- CdCu4Ti [F-43m, No. 216]: MACE-MPA-0 (machine-learned potential) lowest optical phonon at the zone centre (negative if imaginary) 75.98 cm⁻¹